Formula & Space group & Case & Theory & Remark & Result \\
\hline
gaseous GaMe(NMe3) & - & name: methyl(trimethylamine)gallium & binary-encounter-Bethe (BEB) theory on G0W0 levels//ωB97X-D3(BJ) & not checked against measurements & electron energy at the ionization cross section maximum 70 eV \\
an extra Mg atom in amorphous Ir45Ta55 & - & relaxed from the largest voids, mean over sites & PBEsol on r2SCAN geometries & the same calculation in r2SCAN missed its lab check; a learned potential made the glass; single hops understate the barrier to diffusion & Em of the easiest single hop 1.56 eV \\
amorphous oxide with a metal composition of In:Ga:Zn = 1:3:2 & - & Zn atom (bonded to 4 O; 3.90 Å from the defect) at an O vacancy with one H 3.9 Å away (charge -1; as H on metal; the missing O was bonded to 1 Ga and 3 Zn; the metals nearest to the vacant site are Ga at 1.6 Å, Zn at 1.6 Å, Ga at 2.0 Å, Ga at 3.2 Å and Ga at 3.3 Å) & r2SCAN & not checked against measurements; a learned potential made the glass; it may ionize in a larger cell; metals trap two of the electrons, and in HSE06 such forms are almost never as stable as charge +1; without the cell's charged background, about 0.2 eV higher per unit of positive charge; with the core hole its sign may differ & initial-state Zn 1s core-level binding energy shift relative to the Zn average in the defect-free film -0.12 eV; Zn 1s BE shift (initial state only, same atom, defective minus pristine) 0.13 eV \\
fluorinated (-111) surface of monoclinic ZrO2 with 18.0 F atoms per nm² & - & reaction Zr* + 4 F* + H2(g) → Zr vacancy + ZrHF3(g) + HF(g) at a top Zr atom (originally bonded to 6 F; already out on the surface, 6.4 Å from its lattice site), surface: rebuilt, cell area: 1.33 nm² & HSE06-D3(BJ)//r2SCAN+rVV10 & r2SCAN+rVV10 missed its lab check on which materials etch; the surface has many rebuilt forms, and lower ones may exist; the surface is metastable, as it has a lower form & overall reaction energy per atom removed 4.52 eV \\
aqueous reaction HOCl + H16OSi10 (SMILES O[Si]12[SiH2][SiH]3[SiH2][SiH]([SiH2][SiH]([SiH2]3)[SiH2]1)[SiH2]2) → HCl + H16O2Si10 (SMILES O[Si]12O[SiH2][SiH]3[SiH2][SiH]([SiH2][SiH]([SiH2]3)[SiH2]1)[SiH2]2) & - & purely implicit solvation in pure water, undissociated molecules at 1 M & PBE0-D3(BJ)/SMD//B3LYP-D4 & checked against only a few measurements & G(products) − G(reactants) at 25 °C -389.1 kJ mol⁻¹ \\
aqueous cleavage of the Si-Ge bond of Si(OH)-Ge at a corner of a ten-atom cage cut from silicon and capped with H, as on a (111) face, with Si elsewhere (a cluster model of SiGe) by OH⁻ & - & 3 extra explicit H2O, [etchant] = 1 M, associative alternative to the lowest pathway found & PBE0-D3(BJ)/SMD//B3LYP-D4 & this method missed its lab check; ωB97M-V's barriers for Ge and SiGe are far above those from measured etch rates & Gibbs free energy of activation ΔG‡ at 25 °C for the greatest climb from the reactants or any previously reached minimum 68.7 kJ mol⁻¹ \\
CoAl & Pm-3m & stretched along [211], otherwise unconstrained & PBEsol & the same calculation in r2SCAN missed its lab check & ideal strength in tension (first peak of the true stress vs. strain curve) 23.6 GPa \\
amorphous In-Zn oxide (In:Zn = 1:5) & - & O atom (bonded to 1 In and 3 Zn; 3.93 Å from the defect) at an O vacancy holding one H (charge -1; as H on metal; the missing O was bonded to 2 In and 2 Zn; nearest metals Zn at 1.8 Å, Zn at 2.0 Å, In at 2.3 Å, In at 2.7 Å and Zn at 3.4 Å) & r2SCAN & not checked against measurements; a learned potential made the glass; it may ionize in a larger cell; metals trap two of the electrons, and in HSE06 such forms are almost never as stable as charge +1; without the cell's charged background, about 0.2 eV higher per unit of positive charge; with the core hole its sign may differ & initial-state O 1s core-level binding energy shift relative to the O average in the defect-free film 0.02 eV; O 1s BE shift (initial state only, same atom, defective minus pristine) 0.00 eV \\
gaseous Mo(PhEt)(CO) & - & name: carbonyl(ethylbenzene)molybdenum & binary-encounter-Bethe (BEB) theory on G0W0 levels//ωB97X-D3(BJ) & not checked against measurements & total ionisation cross section σ_ion for 50 eV electrons 30.7 Å²; total ionisation cross section σ_ion for 70 eV electrons 31.9 Å²; total ionisation cross section σ_ion for 100 eV electrons 30.7 Å²; total ionisation cross section σ_ion for 200 eV electrons 24.1 Å²; total ionisation cross section σ_ion for 500 eV electrons 14.1 Å²; total ionisation cross section σ_ion for 1000 eV electrons 8.50 Å² \\
gaseous WCl5(NiPr2) & - & name: pentachloro(diisopropylamido)tungsten & ωB97M-V//ωB97X-D3(BJ) & - & weight of W-centered 5d orbitals in the relaxed anion's excess-electron orbital 68 %; weight of Cl-centered 3p orbitals in the relaxed anion's excess-electron orbital 26 %; r.m.s. radius of the attached electron's orbital in the geometry-optimised anion 1.7 Å \\
elementary step MoF6* → MoF5* + F* on the Si termination of Mo3Si(110) at 14.8 nm⁻² H precoverage & - & supercell area of 1.35 nm² & r2SCAN+rVV10//rev-vdW-DF2 & the same calculation in rev-vdW-DF2 missed its lab check on clean surfaces' barriers & forward barrier Ea,fwd, referenced to the adsorbed reactant 0.35 eV \\
a single P adatom on monolayer MoSe2 & - & - & transition-state theory on PBEsol with r2SCAN+rVV10's prefactor & the same calculation in r2SCAN+rVV10 missed its lab check on barriers & rate constant k_hop(25 °C) per path, easiest direction 1.4e+08 s⁻¹; rate constant k_hop(100 °C) per path, easiest direction 8.8e+08 s⁻¹; rate constant k_hop(250 °C) per path, easiest direction 7e+09 s⁻¹; rate constant k_hop(400 °C) per path, easiest direction 2.2e+10 s⁻¹ \\
thermally activated ALD of MoSi2 on the silicon-terminated (10-11) plane of its hexagonal form, dosing MoBr4 and then SiH3Cl & - & doses: 10 Pa for 2 s then 100 Pa for 10 s, with 5 s purges & a mean-field microkinetic model on r2SCAN+rVV10//rev-vdW-DF2 (worse than guessing on published processes) & this model missed its lab check; growth from the precursor alone may be false; some by-products' volatility is assumed; saturation is unsure, as dense layers rebuild the surface; no growth of MoSi2, with solid MoBr2 favoured; that may be false, as this functional puts deposition too far uphill & net number of Mo atoms deposited per unit area per cycle at 100 °C 0.00 atoms/nm²; net number of Si atoms deposited per unit area per cycle at 100 °C 0.00 atoms/nm² \\
vacancy on the Pd sublattice at the Si-terminated (011) surface of MnP-type PdSi & - & most stable termination, unreconstructed & PBEsol & the same calculation in r2SCAN missed its lab check on pure metals' adatoms; its lowest form is Si vacancy plus Si on Pd's site; a lower path may exist; this ideal face wouldn't be stable in equilibrium & Em∥, migration barrier in the [100] direction 1.14 eV; effective diffusion barrier along [100], formation energy plus migration barrier, stoichiometric crystal at 300 °C 1.56 eV; transition-state energy relative to the unreconstructed defect for migration along [100] 0.96 eV; diffusion barrier Em perpendicular to [100] 1.07 eV; effective diffusion barrier across [100], formation energy plus migration barrier, stoichiometric crystal at 300 °C 1.49 eV; transition state energy ETS across [100] with the unreconstructed defect as the energy zero 0.89 eV \\
amorphous oxide with a metal composition of In:Ga:Zn = 2:1:2 & - & O atom (neighbours Zn at 1.95 Å (which has 4 O), Ga at 2.15 Å (5 O), In at 2.18 Å (6 O), In at 2.24 Å (6 O); 3.5 Å from the defect) at an O vacancy (charge 0; the missing O was bonded to 2 Ga and 1 Zn; nearest metals Ga at 1.3 Å, Zn at 1.9 Å, Ga at 2.7 Å, Zn at 2.8 Å and In at 3.4 Å) & r2SCAN with a full core hole & such values missed their lab check; a learned potential made the glass; includes a lasting rearrangement of the glass & chemical shift of the O K absorption edge onset vs. the same atom with the defect absent 0.19 eV; O K-edge XAS centroid shift vs. the same atom in the defect-free structure -0.13 eV \\
YAG (Y3Al5O12) & Ia-3d & Pb substituting for Y & r2SCAN with HSE06 band edges & this method missed its lab check & highest stable charge q 1 e; lowest stable charge state -1 e \\
diamond cubic Si & - & substitutional Sn neighboring F in an interstitial position, total spin moment of 0 μB in the +1 charge state and 1 μB in the 0 charge state, with a metastable structure in the +1 charge state & HSE06 & it has rearranged away from the named sites; one charge is never the lowest (negative U); the pair isn't bound at some charges; such values missed their lab check & E_rel (q = +1, from the q = 0 geometry) 0.14 eV; electron–phonon coupling strength (Huang–Rhys factor) in charge state +1, from the geometry of charge state 0 12; effective phonon energy ħΩ in charge state +1, along the +1/0 configuration coordinate 12 meV; effective phonon energy ħΩ in charge state 0, along the +1/0 configuration coordinate 10 meV; FWHM at 0 K of the luminescence from hole capture by a centre of charge 0 0.09 eV \\
Ta(HI)NI3 adsorbed on N-terminated ε-TaN(10-11) & - & - & rev-vdW-DF2 & some starts fell apart, so it may be short-lived & d(Ta_ads–N_surf), shortest 2.05 Å \\
SiCl3 adsorbate on delta-Ni2Si(100) indexed with b < a < c, Ni termination, precovered with SiCl at 5.7 nm⁻² & - & supercell area of 1.05 nm² & rev-vdW-DF2 & this method missed its lab check on clean surfaces; the layer rearranges into a higher form than its reference, and a lower one may exist & ΔEf (vs. HCl(g), SiH4(g), H2(g)) -2.77 eV; ΔE_ads relative to the clean surface (positive = weaker adsorption) 1.20 eV \\
cubic Y2O3 & - & Si substituting for Y neighboring an O vacancy, charge +2, spin 1/2, on the Y site with 6 O at a mean 2.28 Å, about C1 symmetry, nucleus: Si with 4 O at 1.68 to 1.69 Å, part of the defect, 3.74 Å from the atom with the most spin & DD-PBE0 on HSE06 geometries & - & atomic spin population (Voronoi partitioning) 0.010 electrons \\
SnSe2-supported ZrSSe layer (Se-Zr-S bottom to top) in the registry halfway between AbC AcB and AbC BaC & - & registry given bottom first, anions in caps, strained to a shared lattice constant a & HSE06-D3(BJ) on r2SCAN+rVV10 geometries & not checked against measurements & Δφ (electrostatic potential in vacuum, above minus below) 57.5 mV \\
gaseous CHF2 & - & name: difluoromethyl radical & binary-encounter-Bethe (BEB) theory on G0W0 levels//ωB97X-D3(BJ) & not checked against measurements & electron-impact ionisation rate coefficient for Maxwellian electrons at kT = 2 eV 4e-17 m³/s; electron-impact ionisation rate coefficient for Maxwellian electrons at kT = 3 eV 3.6e-16 m³/s; electron-impact ionisation rate coefficient for Maxwellian electrons at kT = 5 eV 2.9e-15 m³/s; electron-impact ionisation rate coefficient for Maxwellian electrons at kT = 10 eV 2e-14 m³/s \\
bilayer of H-WSTe (S-W-Te from the bottom) on H-WSTe (Te-W-S from the bottom) sliding from AbA BcB to AbA CaC stacking & - & stacking order: bottom → top, anions: uppercase & rev-vdW-DF2 & not checked against measurements & lattice constant set equal to that of the freestanding monolayer 3.346 Å; change in the electrostatic potential discontinuity, top-side minus bottom-side vacuum 173.3 mV; half the magnitude of the change in 2D out-of-plane polarization on switching 0.767 pC/m; 2D elastic coefficient C11 for an individual layer 120.4 N/m; 2D elastic coefficient C12 for an individual layer 20.3 N/m \\
clean ZrN(100) surface & - & ordered monolayer of the carboxylic acid C7H6O2 (R-COOH → RCOO* + ½ H2, R = phenyl), 4.77 molecules per square nanometre, with 2 in the computational cell & optB88-vdW on rev-vdW-DF2 geometries & not checked against measurements; noisy by about 0.05 eV & work function Φ of the uncoated substrate 2.71 eV \\
zircon-type HfSiO4 & - & B substituting for Si neighboring Y substituting for Hf, charge -1, spin 1/2, about Cs symmetry, nucleus: Y with 8 O at 2.22 to 2.44 Å, part of the defect, 2.44 Å from the atom with the most spin & PBEsol on HSE06 geometries & the isotropic part lacks core polarization & isotropic HFCC of ⁸⁹Y -8.98 MHz; ⁸⁹Y dipolar hyperfine coupling constant T (A∥ = A_iso + 2T) -3.13 MHz \\
splitting of adsorbed SiHBr2 into adsorbed SiBr2 and one hydrogen adatom on the silicon-terminated (210) face of HfSi (axis lengths b < c < a) & - & - & rev-vdW-DF2 & - & stretched Si-H bond length in the TS geometry (bond breaking) 2.05 Å; absolute value of the transition-state imaginary frequency, frozen slab 784 cm⁻¹; total net Bader charge of the adsorbed species in the TS geometry -0.88 e; zero-point energy correction to the forward activation energy -0.09 eV \\
C & Fd-3m & substitutional Ru, charge +1, spin 1/2, about D2d symmetry, nucleus: C with 4 C at 1.53 to 1.54 Å, 5.05 Å from the atom with the most spin, mean of 4 alike & DD-PBE0 on HSE06 geometries & - & ¹³C Fermi contact term a 2.16 MHz; ¹³C anisotropic hyperfine parameter b (A∥ = a + 2b) 0.47 MHz; atomic spin population (Voronoi partitioning) 0.003 electrons \\
intergranular diffusion of Co along the Σ5 (001) twist grain boundary of fcc Cu & - & - & r2SCAN & this method missed its lab check & diffusion activation energy along [310], including any defect formation 0.94 eV; diffusion activation energy along [-130], including any defect formation 0.94 eV; change in diffusion activation energy from bulk to boundary (direction of lowest activation energy) -1.04 eV; Qgb,min − Q_bulk + E_seg -1.10 eV \\
N on C's site with added H near the interface of nitrided SiO2 on the polar faces of 4H-SiC & - & depth 3.8 Å into 4H-SiC measured from interface 1, the (0001) Si face of 4H-SiC facing nitrided SiO2 & TASK & one site in one model; shallow levels aren't counted; its depth differs with its charge & lowest-formation-energy charge state with the Fermi level at the valence band edge of 4H-SiC 2 e; q at EF = E_CBM (4H-SiC) 0.00 e \\
amorphous InGaZnO4 of low density (5.24 g/cm³) & - & H atom (neighbours Ga at 1.67 Å (which has 3 O), Ga at 1.90 Å (2 O); nearest O at 2.66 and 2.75 Å) at an O vacancy holding one H (charge 0; as H on metal; the missing O was bonded to 2 Ga and 1 Zn; nearest metals Ga at 2.1 Å, Ga at 2.5 Å, Zn at 2.7 Å, Ga at 3.4 Å and In at 3.4 Å) & LAK on r2SCAN geometries & not checked against measurements; a learned potential made the glass; this form is never the stable one in HSE06 & ¹H a_iso 45.3 MHz; smallest-magnitude eigenvalue of the ¹H hyperfine matrix 37.7 MHz; ¹H A-tensor principal value (middle by absolute value) 39.0 MHz; A_max(¹H) (hyperfine principal value of largest magnitude) 59.2 MHz \\
amorphous oxide with a metal composition of In:Ga:Zn = 1:3:6 & - & O atom (bonded to 1 In, 1 Ga and 1 Zn; 2.65 Å from the defect) at interstitial H (charge +1; as a hydroxyl; nearest metals Ga at 2.5 Å, Zn at 2.6 Å, In at 3.0 Å, Zn at 3.0 Å and Zn at 3.1 Å) & r2SCAN & not checked against measurements; a learned potential made the glass; without the cell's charged background, about 0.2 eV higher per unit of positive charge; with the core hole its sign may differ & initial-state O 1s core-level binding energy shift relative to the O average in the defect-free film -0.29 eV; O 1s BE shift (initial state only, same atom, defective minus pristine) 0.15 eV \\
bilayer of BiTeCl (Cl-Bi-Te from the bottom) on BiTeCl (Te-Bi-Cl from the bottom) sliding from AbC AcB to AbC BaC stacking & - & stacking order: bottom → top, anions: uppercase & LDA & not checked against measurements & shear domain-wall energy per unit length in the FK model 0.574 eV/nm; γDW (tensile, Frenkel-Kontorova) 0.943 eV/nm; tensile soliton width (Frenkel-Kontorova model) 4.28 nm \\